DFT results

compound & space group & system & method & average electron effective mass [mₑ] \\
\hline
ordered Ga₀.₅Al₀.₅Se₀.₈₇₅S₀.₁₂₅ & P3m1, No. 156 & - & r2SCAN+D3(BJ) & 0.53 \\
BeZn6Te7 & R3 & - & r2SCAN-L & 0.13 \\
ZnPtF₆ & R3̄, No. 148 & - & HISS & 2.05 \\
Ba₂TlPCl₂ & P6̄m2, No. 187 & biaxial ε∥ = +4.5%, (0001) plane & DFT (r2SCAN) & 0.41 \\